First-principles data

PBEsol ΔSCF on r2SCAN+rVV10 geometries run on pristine bixbyite-type In2O3(111), surface In atom (bonded to 5 O, and to Cl of the adsorbate; 1.0 Å below the adsorbate-free surface's top heavy atom; one of 2 alike) beside reacted TaCl5 (split into Cl4Ta (on In and O) and Cl (on In)), coverage 0.56 per nm² (remark: its lab check passed, but had no case like this; its calibration, in a metal, may not carry over; other products may be lower) finished: In 3d5/2 core ionization energy (relative to the vacuum level of the surface with no adsorbate, calibrated using one experimental peak) = 449.38 eV